First-principles data

Calculations on MoWS3Se [P3m1] (1 + 1 superlattice) with LDA yield an atomic volume of 17.6 Å3/atom. Calculations on FeTeS [Pmn2_1] with MACE-MPA-0 (machine-learned potential) (remark: doubtful: it relaxed to a cell whose proportions differ from the given one's by over 8%) yield an atomic volume of 17.2 Å3/atom.